Mg1 Mo1 N2 [No. 194], ε_biax = +4.5% in the (10-10) plane by PBEsol+DMFT -> largest persistent d-electron local moment in the paramagnet 0.000 Bohr magnetons, largest unscreened (instantaneous) d-shell local moment 1.661 Bohr magnetons
Mn3CdTe4 [P-43m] by PBEsol+DMFT (remark: not the ground state) -> largest persistent d-electron local moment in the paramagnet 4.827 Bohr magnetons, largest unscreened (instantaneous) d-shell local moment 4.845 Bohr magnetons
Al5 Co4 Nb1 [No. 123] by PBEsol+DMFT -> largest persistent d-electron local moment in the paramagnet 0.205 Bohr magnetons, largest unscreened (instantaneous) d-shell local moment 1.716 Bohr magnetons, quasiparticle mass enhancement factor m*/mb 1.364
Co3 Pd1 [No. 71] by PBEsol+DMFT -> largest persistent d-electron local moment in the paramagnet 1.403 Bohr magnetons, largest unscreened (instantaneous) d-shell local moment 1.812 Bohr magnetons, quasiparticle mass enhancement factor m*/mb 4.412
MnAlSn [Pnma], +1.6% biaxial strain in the (001) plane, other dimensions held by PBEsol+DMFT -> largest persistent d-electron local moment in the paramagnet 0.899 Bohr magnetons, largest unscreened (instantaneous) d-shell local moment 2.121 Bohr magnetons
Nb1 Pt3 [No. 123], using the MoPt3 cell parameters by PBEsol+DMFT -> largest persistent d-electron local moment in the paramagnet 0.096 Bohr magnetons, largest unscreened (instantaneous) d-shell local moment 1.707 Bohr magnetons, quasiparticle mass enhancement factor m*/mb 1.033
S4 Ti5 [No. 87] by PBEsol+DMFT -> largest persistent d-electron local moment in the paramagnet 0.211 Bohr magnetons, largest unscreened (instantaneous) d-shell local moment 1.625 Bohr magnetons, quasiparticle mass enhancement factor m*/mb 1.246
C2 Mn1 [No. 191], using the MnB2 cell parameters by PBEsol+DMFT -> largest persistent d-electron local moment in the paramagnet 2.707 Bohr magnetons, largest unscreened (instantaneous) d-shell local moment 3.125 Bohr magnetons
F6 Ge1 Pd1 [No. 166] by PBEsol+DMFT -> largest persistent d-electron local moment in the paramagnet 0.052 Bohr magnetons, largest unscreened (instantaneous) d-shell local moment 1.023 Bohr magnetons
N4 Sc1 V3 [No. 65] by PBEsol+DMFT -> largest persistent d-electron local moment in the paramagnet 0.604 Bohr magnetons, largest unscreened (instantaneous) d-shell local moment 1.838 Bohr magnetons, quasiparticle mass enhancement factor m*/mb 1.677
Co1 Ge2 Pt7 [No. 8] by PBEsol+DMFT -> largest persistent d-electron local moment in the paramagnet 1.548 Bohr magnetons, largest unscreened (instantaneous) d-shell local moment 1.812 Bohr magnetons, quasiparticle mass enhancement factor m*/mb 3.429
MoPt2 [Immm], -1% uniaxial strain along [010] by PBEsol+DMFT -> largest persistent d-electron local moment in the paramagnet 0.124 Bohr magnetons, largest unscreened (instantaneous) d-shell local moment 1.786 Bohr magnetons, quasiparticle mass enhancement factor m*/mb 1.080
S4 Se2 V2 Zr1 [No. 164], ε_biax = -2.25% in the (0001) plane by PBEsol+DMFT -> largest persistent d-electron local moment in the paramagnet 0.746 Bohr magnetons, largest unscreened (instantaneous) d-shell local moment 1.931 Bohr magnetons, quasiparticle mass enhancement factor m*/mb 1.711
Co1 Fe2 Ge1 [No. 123] by PBEsol+DMFT -> largest persistent d-electron local moment in the paramagnet 1.697 Bohr magnetons, largest unscreened (instantaneous) d-shell local moment 2.258 Bohr magnetons
Co2 Ge1 Ni2 Ti1 [No. 99] by PBEsol+DMFT -> largest persistent d-electron local moment in the paramagnet 0.286 Bohr magnetons, largest unscreened (instantaneous) d-shell local moment 1.592 Bohr magnetons, quasiparticle mass enhancement factor m*/mb 1.495
Ga3 Ni1 Ru2 Zr3 [No. 189] by PBEsol+DMFT -> largest persistent d-electron local moment in the paramagnet 0.090 Bohr magnetons, largest unscreened (instantaneous) d-shell local moment 1.484 Bohr magnetons, quasiparticle mass enhancement factor m*/mb 1.071
Hf1 Ti3 [No. 63] by PBEsol+DMFT -> largest persistent d-electron local moment in the paramagnet 0.157 Bohr magnetons, largest unscreened (instantaneous) d-shell local moment 1.671 Bohr magnetons, quasiparticle mass enhancement factor m*/mb 1.188
As2 Nb1 [No. 181] by PBEsol+DMFT -> largest persistent d-electron local moment in the paramagnet 0.111 Bohr magnetons, largest unscreened (instantaneous) d-shell local moment 1.733 Bohr magnetons, quasiparticle mass enhancement factor m*/mb 1.070
Ag4 B1 Ni2 Ti2 [No. 139], using the Ti2Rh4Ni2B cell parameters by PBEsol+DMFT -> largest persistent d-electron local moment in the paramagnet 0.783 Bohr magnetons, largest unscreened (instantaneous) d-shell local moment 1.804 Bohr magnetons, quasiparticle mass enhancement factor m*/mb 1.531
Cu2 O6 Si1 Sn1 [No. 25] by PBEsol+DMFT (remark: not the ground state) -> largest persistent d-electron local moment in the paramagnet 0.859 Bohr magnetons, largest unscreened (instantaneous) d-shell local moment 0.941 Bohr magnetons
Fe1 P2 Pt1 Sr1 [No. 119] by PBEsol+DMFT -> largest persistent d-electron local moment in the paramagnet 0.665 Bohr magnetons, largest unscreened (instantaneous) d-shell local moment 1.849 Bohr magnetons, quasiparticle mass enhancement factor m*/mb 1.488
CrPd3 [Pm-3m], on the lattice of CrRh3 by PBEsol+DMFT -> largest persistent d-electron local moment in the paramagnet 3.976 Bohr magnetons, largest unscreened (instantaneous) d-shell local moment 4.125 Bohr magnetons
Nb1 Ru3 Ta1 Zr1 [No. 99] by PBEsol+DMFT -> largest persistent d-electron local moment in the paramagnet 0.152 Bohr magnetons, largest unscreened (instantaneous) d-shell local moment 1.722 Bohr magnetons, quasiparticle mass enhancement factor m*/mb 1.131
Ni2 Pt1 [No. 164] by PBEsol+DMFT -> largest persistent d-electron local moment in the paramagnet 0.462 Bohr magnetons, largest unscreened (instantaneous) d-shell local moment 1.062 Bohr magnetons, quasiparticle mass enhancement factor m*/mb 2.463